α-cristobalite SiO2(101) with 4.9 single silanols per nm², band of the O-H stretch of weakly hydrogen-bonded OH bonded to Si (the lower in wavenumber of 2 such; one mode per cell) at the reacting site before the step O-H* + Ir(EtCp)(cod) → O-Ir(cod)* + EtCpH (cod = 1,5-cyclooctadiene), 1.6 nm² cell by r2SCAN+rVV10 (remark: not checked against measurements) → infrared intensity (per cell, field normal to the surface) 18 km/mol